Simulation summary

r2SCAN+D3(BJ) run on Sn3ZrS5Te3 in P3m1, No. 156 finished: energy of formation = -0.63 eV/atom
SCAN+rVV10 run on NbIr2Al5 in I4/mmm finished: volume = 14.6 Å³/atom
GGA-PBEsol run on CuNi2 in P-3m1, No. 164, -1.5% biaxial strain parallel to (0001) finished: volume = 10.4 Å³/atom
GGA-PBEsol run on BiInZn3Se6 in R3, No. 146 (remark: doubtful) finished: hole mass (harmonic mean over directions) = 0.621 m_e